DFT results

compound, system, theory, remark, "solute segregation energy, referenced to a substitutional site in bulk Ru (negative values favour segregation) [eV]"
"Mn at the [1-100](11-23) STGB in hcp Ru (tilt axis [1-100], boundary plane (11-23))", "solute replacing Ru at 3.1 Å from the GB plane, coverage of 1 atom per 0.83 nm²", DFT (r2SCAN), this method missed its lab check, -0.15